DFT results

Task: estimate the HSE result for a sulfur vacancy (V_S) in BiGa2S4 (P4/nnc).
Answer: transition level (2+/0) above Ev 1.44 eV, transition level (2+/0) below Ec 1.86 eV, transition level (0/2-) above Ev 2.33 eV and transition level (0/2-) below Ec 0.97 eV

Task: estimate the DD-RSH-CAM result for a sulfur vacancy (V_S) in BaTeS3 (Pnma) (site 8d at 0.12 0.51 0.84) (remark: further charges may be stable).
Answer: transition level (2+/0) above Ev 1.16 eV and transition level (2+/0) below Ec 1.97 eV

Task: estimate the r2SCAN with HSE06 band edges result for Sn on In's site in InGa3O6 (Cm) (remark: The perfect crystal gains by a distortion that a defect or a carrier set off in another calculation, so it is probably unstable at 0 K, and these numbers are for the undistorted form).
Answer: donor level (+/0) above Ev 3.33 eV and donor level (+/0) below Ec 0.02 eV

Task: estimate the r2SCAN with HSE06 band edges result for samarium-site erbium (Er_Sm) in Sm(IO3)3 (P2_1/c) (remark: 4f levels left out).
Answer: transition level (0/2-) above Ev 3.68 eV and transition level (0/2-) below Ec 1.31 eV

Task: estimate the r2SCAN+rVV10 with HSE06 band edges result for chlorine-site oxygen (O_Cl) in Ca3AsCl3 (Pm-3m) (remark: further charges may be stable).
Answer: acceptor level (0/-) above Ev 0.56 eV and acceptor level (0/-) below Ec 2.17 eV

Task: estimate the HSE result for a titanium vacancy (V_Ti) in Ti2Pd2AlSb (I-42d).
Answer: transition level (3-/4-) above Ev 0.71 eV and transition level (3-/4-) below Ec 0.16 eV

Task: estimate the r2SCAN with HSE06 band edges result for a tin vacancy (V_Sn) in BiSnSbO6 (P-31c) (remark: further charges may be stable).
Answer: transition level (+/-) above Ev 0.60 eV, transition level (+/-) below Ec 2.84 eV, double acceptor level (-/2-) above Ev 0.89 eV, double acceptor level (-/2-) below Ec 2.55 eV, triple acceptor level (2-/3-) above Ev 0.95 eV and triple acceptor level (2-/3-) below Ec 2.49 eV

Task: estimate the r2SCAN with HSE06 band edges result for an oxygen interstitial (O_i) in Zn2SiO4-III.
Answer: donor level (+/0) above Ev 1.35 eV, donor level (+/0) below Ec 3.36 eV, acceptor level (0/-) above Ev 2.67 eV, acceptor level (0/-) below Ec 2.03 eV, double acceptor level (-/2-) above Ev 3.91 eV and double acceptor level (-/2-) below Ec 0.80 eV

Task: estimate the DD-RSH-CAM result for hydrogen at an interstitial site (H_i) in ZnSb2O4 (P4_2/mbc).
Answer: transition level (+/-) above Ev 3.53 eV and transition level (+/-) below Ec 0.82 eV

Q: What does DD-RSH-CAM give for F on O's site in CaP2O6 (Cc) (site 4a at 0.16 0.22 0.65)?
A: The transition level (+/-) above Ev is 6.58 eV and the transition level (+/-) below Ec is 3.92 eV.

Q: What does r²SCAN give for a vacancy of O next to interstitial H in hexagonal La2O3 (P-3m1) (remark: the atom fills the vacancy)?
A: The transition level (3+/+) above Ev is 1.52 eV and the transition level (+/2-) above Ev is 4.02 eV.

Task: estimate the HSE result for C on N's site next to O on N's site in wurtzite GaN (P63mc).
Answer: donor level (+/0) above Ev 0.38 eV and donor level (+/0) below Ec 2.81 eV